Calculated properties

transition-state theory on r2SCAN+rVV10 predicts that HfCl4 adsorbed on a full inhibitor layer of ethanol (bound by EtOH → C2H5O* + ½ H2; 5.7 per nm²) on bare Ru(0001) (1.57 nm² cell, gas at 10 Pa) (remark: not checked against measurements; it binds more strongly between the inhibitors; with estimated vibrations) has a log10(θ) at adsorption-desorption equilibrium for the intact molecule, 250 °C, reactions ignored of -9.9.